Calculated properties

| formula | symmetry | system | method | remark | result |
|---|---|---|---|---|---|
| WMoS₂Se₂ | P-6m2 | - | GFN1-xTB (tight binding) | doubtful: it relaxed to a cell whose proportions differ from the given one's by over 8% | lowest optical phonon at the zone centre (negative if imaginary) 24.29 cm⁻¹ |
| Li₂MnN₂ | P-3m1 | [1-100] axis strained uniaxially by -0.75% | GGA-PBEsol | - | volume 8.2 Å³/atom |
| CSi3 | P-4m2 | - | MACE-MPA-0 (machine-learned potential) | doubtful: it relaxed to a cell whose proportions differ from the given one's by over 8% | volume 14.4 Å³/atom |
| zinc-blende Sn₀.₅Ge₀.₅ | - | - | GGA-PBE | doubtful | density of states within about 0.2 eV of the Fermi level 0.046 states/eV per atom |